formula & space group & system & theory & remark & result \\
\hline
monoclinic As$_2$Se$_3$ & No. 14 & Sc$_\text{As}$ center, Wyckoff position 4e, coordinated by 3 Se at 2.42 Å on average & DD-RSH-CAM & this charge state isn't settled & minimum Sc–Se interatomic distance in charge state -2 2.63 angstrom; Sc displacement from the ideal lattice site, charge state -2 0.64 angstrom \\
gas-phase reaction ZrCl$_3$F + HF → ZrCl$_2$F$_2$ + HCl & - & - & PBE0-D3(BJ)//ωB97X-D3(BJ) & the same calculation in ωB97M-V missed its lab check on activation energies & singlet TS enthalpy relative to isolated reactants (T = 298 K) -6.4 kJ/mol \\
Cu2O & Pn-3m & Cl on O's site, net spin 1 μB at charge 0 and 0 μB at charge -1, in a metastable form at charge -1 & DFT-r2SCAN & it has rearranged away from the named sites; one charge is never the lowest (negative U); from an extrapolated curve; such barriers missed their lab check, and real ones can be far lower & classical hole-capture energy barrier from the crossing of the configuration-coordinate curves, initial charge -1 0.59 eV \\
regular-density glassy SiO$_2$ (structure created by bond switching) & - & reaction Si-O + HBr → Si-Br + H-O of one molecule with one Si-O bond, representative scissile bond of 1.6 Å, attacked Si center 4-fold coordinated by O, departing O 2-fold by Si with a bond angle of 147° & r²SCAN+rVV10 & this method missed its lab check on reaction energies; the glass is a bond-switching model; the attacked bond doesn't fully break & E(product) − E(empty glass) − E(free molecule) 1.50 eV \\
substitutional fluorine impurity (F_O) in amorphous In-Ga-Zn-O of composition In:Ga:Zn = 2:1:1 & - & where the host O had one 1.98 Å bond to Zn and three bonds to In of 2.07, 2.15 and 2.28 Å & HSE06 (relaxed in HSE06) & a learned potential made the glass; not checked against measurements; one site in one model & Fermi level, counted upwards from the conduction band minimum, at which the ion takes two electrons and parts into a neutral O vacancy and a distant ion (charge +1) 0.47 eV \\
elementary step HCOOH* → CHOH* + O* on EtCp-covered Rh(211) (1.7 EtCp nm⁻²) & - & 1.78 nm² surface supercell & harmonic transition-state theory on rev-vdW-DF2 & this method missed its lab check on clean surfaces' barriers; any barrier to entering the layer is left out & log10(reaction probability per collision from the gas) at 300 °C, site blocking by the layer ignored -3.2 \\
N substituting for O near the SiO$_2$/GaN interfaces on both polar faces & - & 1.2 Å deep in a-SiO$_2$ on N-face GaN (000$\bar{1}$), interface 2, 2 Si neighbours & TASK & one site in one model; one charge is only metastable; includes a wider rearrangement of the stack; not converged with the cell's size; the same calculation in HSE06 missed its lab check & thermodynamic charge-state transition energy (+3/+2) from the valence band top of GaN -1.07 eV \\
amorphous In-Zn oxide (In:Zn = 1:1) & - & O atom (bonded to 2 In and 2 Zn; 3.63 Å from the defect) at an O vacancy holding one H (charge +1; as H on metal; the missing O was bonded to 1 In and 2 Zn; nearest metals Zn at 1.8 Å, In at 2.1 Å, Zn at 2.4 Å, Zn at 3.4 Å and Zn at 3.5 Å) & DFT-r2SCAN & such values missed their lab check; a learned potential made the glass; the structure isn't a minimum in HSE06 & electric quadrupole coupling constant C_Q of the O-17 nucleus -1.85 MHz; η$_Q$ 0.03 \\
HfF$_4$(100) facet & - & reaction Hf* + F* + Hdmae(g) → Hf(dmae)* + HF(g) (dmae = 2-dimethylaminoethoxide) at a top Hf atom (originally bonded to 6 F), surface unit cell of 1.52 nm² & HSE06-D3(BJ)//r²SCAN+rVV10 & not checked against measurements & ΔE$_{rxn}$ for the ligand-uptake step -1.14 eV \\
Si$_2$Cl$_6$* → SiCl$_2$SiCl$_3$* + Cl* on Si-terminated PtSi(011) (b < a < c) with 5.1 F nm⁻² preadsorbed & - & 1.58 nm² surface supercell & r²SCAN+rVV10//rev-vdW-DF2 & the same calculation in rev-vdW-DF2 missed its lab check on clean surfaces' barriers; the layer rearranges into a higher form than its reference, and a lower one may exist & E$_{TS}$ − E$_{IS}$, with the adsorbed reactant as initial state 3.03 eV; apparent activation energy relative to the gas-phase reactant 2.51 eV; transition-state energy relative to that on the clean surface, both referenced to the gas phase 2.69 eV \\
Al$_{0.75}$Sc$_{0.25}$N:Be,O (layered hexagonal, planarity enforced, Be = 8.33% of cations, O = 8.33% of anions) & - & stress-free, Al$_{32}$Sc$_{12}$Be$_4$N$_{44}$O$_4$ SQS supercell, one configuration & r²SCAN+rVV10 & not checked against measurements & a-axis lattice parameter 3.349 angstrom; c lattice parameter 4.307 angstrom \\
reaction Al(CH3)(Cp)* → Al(CH3)* + (Cp)* on Al-terminated Ni2Al3(10-11) & - & - & r²SCAN+rVV10//rev-vdW-DF2 & the same calculation in rev-vdW-DF2 missed its lab check & E$_{TS}$ − E$_{IS}$, with the adsorbed reactant as initial state 0.35 eV \\
monoclinic HfO$_2$(001) after amination, with bridge-bonded NH$_2$ at 3.8 nm⁻² and bridge-bonded OH at 3.8 nm⁻² & - & W atom (in C6O6W; bonded to 6 C) of reacted W(CO)6 (turned into C6H2NO6W (with NH2 from the slab, on Hf)), adsorbed at an areal density of 0.95/nm² & PBEsol ΔSCF on r²SCAN+rVV10 geometries & its lab check passed, but had no case like this; the surface is metastable, as it has a lower form; its calibration, in a metal, may not carry over; other products may be lower; less sure for a transition metal in a compound & W 4f7/2 core ionization energy (relative to the vacuum level of the surface with no adsorbate, calibrated using one experimental peak) 35.77 eV \\
reaction Hf(MeCp)(CH3)* → Hf(MeCp)* + CH3* on Hf/N-terminated HfN(100) & - & - & r²SCAN+rVV10//rev-vdW-DF2 & the same calculation in rev-vdW-DF2 missed its lab check & E$_{TS}$ − E$_{IS}$, with the adsorbed reactant as initial state 1.18 eV \\
Ti$_5$Si$_3$ & No. 193 & Ge$_\text{Si}$ center, chemical potentials bounded by the elemental phases or spontaneous vacancy formation, competing compounds not considered & RPBE on r²SCAN geometries & not checked against measurements & dissolution energy of Ge from bulk Ge (Ti-rich) -1.77 eV; dissolution energy of Ge from bulk Ge (Si-rich) 0.23 eV \\
F-terminated Si(100)-(2×1) (one F per dimer atom) & - & surface Si atom (bonded to 3 Si, and to I of the adsorbate; 1.5 Å below the adsorbate-free surface's top heavy atom) beside reacted SiH2I2 (split into FH2ISi (with F from the slab, with no bond to the surface) and I (on Si)), adsorbed at an areal density of 0.85/nm² & HSE06 ΔSCF on r²SCAN+rVV10 geometries & its lab check passed, but had no case like this; other products may be lower & Si 2p3/2 core ionization energy (relative to the vacuum level of the surface with no adsorbate, calibrated using one experimental peak) 106.35 eV; Si 2p3/2 relative binding energy (substrate line set to zero) 0.63 eV \\